DFT results

Task: estimate the HSEsol result for Ba₄Sn₃PbS₈ (space group P1, no. 1) (remark: doubtful: it includes the strain energy of another functional's geometry).
Answer: mixing energy relative to BaSnS₂ and BaPbS₂ in the P21/c structure -1.947 meV/atom